DFT results

Calculations on a neutral molybdenum-site vacancy in ZrV4Mo in F-43m, no. 216 (24-atom host supercell) with r²SCAN (remark: doubtful: the result may have an error that comes from the set-up or the analysis) yield an average displacement of first-nearest-neighbor atoms away from the defect site of 0.076 Å.

With HISS+SOC, we obtain for the (110) surface of IrRhIn2 in Fm-3m (4.5 Å film) a work function Φ of 4.62 eV.

Calculations on RbLiZnS2 in F222, no. 22 with HSE06 yield an atomic volume of 21.9 A^3/atom.

Calculations on a neutral selenium-site vacancy (site 2 of 5) in In5Ga3Te3Se5 in P1, no. 1 (32-atom cell, chemical potentials of the pure elements) with rVV10 yield a formation enthalpy of 2.23 eV.

Calculations on a neutral S vacancy (site 3 of 5) in a sheet of Sn2PtS5Se (27-atom cell, from the pure elements) with LDA (remark: doubtful: it includes the strain energy of another functional's geometry) yield a formation enthalpy of 2.18 eV.

With HSE06, we obtain for the (010) surface of BiTaO4 in Cm (5.9 Å film) a theoretical band gap Eg of 4.26 eV. In the lab, bulk BiTaO4 (phase not stated) shows a band gap of 2.7 eV.

With WC, we obtain for the (100) surface of CdSn4Se5 in I4/m (18.6 Å film) a CBM depth below vacuum of 3.78 eV.

With HSE06, we obtain for a nitrogen-on-carbon substitution in Sc2RuAgC in P4/mmm, no. 123 (1/6 substitution) an energy of substitution of -1.76 eV.

Calculations on a (010) slab of InGa4As4Sb in Cm, no. 8 (d_slab = 6.2 Å) with HISS yield a theoretical band gap Eg of 1.03 eV.

Calculations on As4O2Se3S in Cm, no. 8 with LDA (remark: doubtful: it includes the strain energy of another functional's geometry) yield an energy of mixing ΔE_mix (reference states: As2OS2 and As2OSe2, both in space group C2/m) of -1.082 meV atom⁻¹.

With r2SCAN+D3(BJ), we obtain for W2MoS4Te2 in Cm, no. 8 an atomic volume of 20.4 A^3/atom.

Calculations on a (100) slab of Fe2Co3Ni2 (~8 Å thick, indexed on the ordered crystal's axes) with HSE06 yield a magnetic moment of 1.95 μB per atom.

Calculations on a neutral sulfur antisite on the silver site in NaAgGa2S4 in I-4, no. 82 (32-atom host supercell) with PBEsol yield a total spin magnetic moment of the cell of 0.999 Bohr magnetons and a highest spin magnetic moment among all atomic sites of 0.348 Bohr magnetons.

Calculations on NbWS4 in Cm, no. 8 with rev-vdW-DF2 yield a formation enthalpy of -1.09 eV per atom.

Calculations on a neutral gold-site vacancy in Ba2AuInO4 in P4/mmm, no. 123 (32-atom cell, chemical potentials of the pure elements) with vdW-DF-cx (remark: doubtful: it includes the strain energy of another functional's geometry) yield a formation enthalpy of 1.77 eV.

With EAM (force field), we obtain for a (100) slab of Ag3Al in C2/m, no. 12 (d_slab = 4.0 Å) a surface energy of 1.03 J/m².

With r²SCAN, we obtain for a neutral interstitial hydrogen atom in UV2O6 in P-31m, no. 162 (27-atom host supercell) a total spin magnetic moment of the cell of 13 Bohr magnetons and a highest spin magnetic moment among all atomic sites of 1.498 Bohr magnetons.

Calculations on a neutral interstitial helium atom in Sr3Si5 in P31m, no. 157 (24-atom cell, chemical potentials of the pure elements) with PET-OMAD-S (machine-learned potential) yield a formation enthalpy of 0.40 eV.

With PBEsol+DMFT, we obtain for Ta2CrMn8Al in P3m1 a largest long-lived d-shell local moment in the paramagnetic state of 2.519 Bohr magnetons and a largest instantaneous d-shell magnetic moment of 3.138 Bohr magnetons.

With AM05, we obtain for an arsenic-on-silicon substitution (site 1 of 3) in silica in C2/m, no. 12 (1/12 substitution) a total spin magnetic moment of the cell of 1 Bohr magnetons and a highest spin magnetic moment among all atomic sites of 0.327 Bohr magnetons.

With PET-OMAD-S (machine-learned potential), we obtain for CaMgAg5 in I-4m2, no. 119 a formation enthalpy of -0.22 eV per atom.

Calculations on a neutral C interstitial in Ba2SrAg6 in P-31m (27-atom cell, from the pure elements) with optB88-vdW (remark: doubtful: it includes the strain energy of another functional's geometry) yield a formation enthalpy of 3.29 eV.

With r2SCAN+D3(BJ)-ATM, we obtain for a (001) slab of RbSb2Se4 in P-1, no. 2 (d_slab = 9.3 Å) a VBM depth below vacuum of 5.31 eV.

Calculations on Co8Pt3 in C2/m, no. 12 with MEAM (force field) yield a lowest zone-centre optic mode frequency (negative when imaginary) of 74.82 cm^-1.